Task: estimate the SG4 result for RbCaSbI6 (P312) (remark: without LO-TO splitting).
Answer: ω_max(Γ) 189 1/cm